The reaction Si-O + H2 → Si-H + H-O of one molecule with one Si-O bond in Si₃₂P₄O₇₄ supercell representing PSG with Si/P = 8 (in the final state of the reaction at Si in 4-fold O coordination, cleaving a typical 1.62 Å bond to O that linked 2 Si at an angle of 148°) was studied in r2SCAN+rVV10 (remark: the glass is a bond-switching model), where its internuclear distance r between the attacked silicon and the leaving oxygen equals 2.79 Å, its Si···H separation of the attacked centre and the guest molecule's attacking atom equals 1.45 Å, its r(attacking H···transferred H) equals 2.95 Å and its d(O_leaving–H_transferred) equals 0.97 Å.
The reaction Si-O + H2O → Si-OH + H-O of one molecule with one Si-O bond in low-k organosilicate glass (SiCOH) with a 2:3 CH3:Si ratio (Si₂₇C₁₈O₄₅H₅₄ supercell) (product state for one representative 1.63 Å bond, attacked Si coordinated to 3 O and 1 C, leaving O coordinated to 2 Si at 145° to that bond) was studied in r2SCAN+rVV10 (remark: the glass is a bond-switching model), where its internuclear distance r between the attacked silicon and the leaving oxygen equals 3.02 Å, its interatomic distance from the attacked Si center to the O of the reacting molecule equals 1.63 Å, its interatomic distance between the reacting molecule's O and the migrating H equals 2.90 Å and its d(O_leaving–H_transferred) equals 0.97 Å.
The reaction Si-O + NH3 → Si-NH2 + H-O of one molecule with one Si-O bond in organosilicate glass (SiCOH) with CH3/Si = 1 (Si₂₂C₂₂O₃₃H₆₆ model) (reaction product for one scissile bond of 1.63 Å, chosen for a low-energy TS, Si under attack linked to 3 O and 1 C, leaving-group O linked to 2 Si at 140° to that bond) was studied in r2SCAN+rVV10 (remark: the glass is a bond-switching model), where its internuclear distance r between the attacked silicon and the leaving oxygen equals 3.41 Å, its interatomic distance from the attacked Si center to the N of the reacting molecule equals 1.72 Å, its interatomic distance between the reacting molecule's N and the migrating H equals 1.82 Å and its d(O_leaving–H_transferred) equals 0.99 Å.
The reaction Si-O + H2O → Si-OH + H-O of one molecule with one Si-O bond in densified non-crystalline SiO₂ (at one 1.64 Å bond picked for a low product, with the attacked Si bonded to 4 O, and the leaving O to 2 Si at an angle of 123° to the bond, in the product) was studied in r2SCAN+rVV10 (remark: the glass is a bond-switching model), where its internuclear distance r between the attacked silicon and the leaving oxygen equals 4.16 Å, its interatomic distance from the attacked Si center to the O of the reacting molecule equals 1.62 Å, its interatomic distance between the reacting molecule's O and the migrating H equals 2.23 Å and its d(O_leaving–H_transferred) equals 0.97 Å.
Within r2SCAN+rVV10, the reaction Si-O + H2 → Si-H + H-O of one molecule with one Si-O bond in methylated silica glass (SiCOH) with three Si atoms per methyl group (simulation cell Si₃₀C₁₀O₅₅H₃₀) (at one 1.63 Å bond picked for a low product, with the attacked Si bonded to 3 O and 1 C, and the leaving O to 2 Si at an angle of 145° to the bond, with the molecule beside it, before it reacts) (remark: the glass is a bond-switching model) is found to have an internuclear distance r between the attacked silicon and the leaving oxygen of 1.63 Å, a Si···H separation of the attacked centre and the guest molecule's attacking atom of 3.87 Å, a r(attacking H···transferred H) of 0.74 Å and a d(O_leaving–H_transferred) of 2.86 Å.
The reaction Si-O + H2O → Si-OH + H-O of one molecule with one Si-O bond in amorphous phase of Si₄O₅N₂ (single representative site, Si-O length 1.61 Å, attacked Si coordination 3 O + 1 N, leaving O coordination 2 Si, Si-O-Si angle 149 deg, intact molecule beside the bond) was studied in r2SCAN+rVV10 (remark: a learned potential made the glass), where its internuclear distance r between the attacked silicon and the leaving oxygen equals 1.63 Å, its interatomic distance from the attacked Si center to the O of the reacting molecule equals 3.20 Å, its interatomic distance between the reacting molecule's O and the migrating H equals 0.97 Å and its d(O_leaving–H_transferred) equals 2.84 Å.
Within r2SCAN+rVV10, the reaction Si-O + HCl → Si-Cl + H-O of one molecule with one Si-O bond in amorphous silicon oxycarbide with 9% C and no H (modelled as Si42C10O64) (at one 1.63 Å bond picked as typical, with the attacked Si bonded to 4 O, and the leaving O to 2 Si at an angle of 134° to the bond, at the transition state) (remark: the glass is a bond-switching model; the attacked bond doesn't fully break) is found to have an internuclear distance r between the attacked silicon and the leaving oxygen of 1.84 Å, an interatomic distance from the attacked Si center to the Cl of the reacting molecule of 2.37 Å, an interatomic distance between the reacting molecule's Cl and the migrating H of 2.07 Å and a d(O_leaving–H_transferred) of 1.00 Å.
Within r2SCAN+rVV10, the reaction Si-O + H2 → Si-H + H-O of one molecule with one Si-O bond in SiOCN (amorphous, 11 at% H, model formula Si₄₀O₄₀N₁₈C₁₀H₁₄) (product state for one representative 1.63 Å bond, attacked Si coordinated to 3 O and 1 C, leaving O coordinated to 2 Si at 160° to that bond) (remark: the glass is a bond-switching model) is found to have an internuclear distance r between the attacked silicon and the leaving oxygen of 2.28 Å, a Si···H separation of the attacked centre and the guest molecule's attacking atom of 1.47 Å, a r(attacking H···transferred H) of 3.09 Å and a d(O_leaving–H_transferred) of 0.97 Å.
The reaction Si-O + HF → Si-F + H-O of one molecule with one Si-O bond in borophosphosilicate glass with three B and two P to 14 Si (modelled as Si28B6P4O75) (at one 1.61 Å bond picked as typical, with the attacked Si bonded to 4 O, and the leaving O to 2 Si at an angle of 150° to the bond, in the product) was studied in r2SCAN+rVV10 (remark: the glass is a bond-switching model), where its internuclear distance r between the attacked silicon and the leaving oxygen equals 2.92 Å, its interatomic distance from the attacked Si center to the F of the reacting molecule equals 1.58 Å, its interatomic distance between the reacting molecule's F and the migrating H equals 3.21 Å and its d(O_leaving–H_transferred) equals 0.96 Å.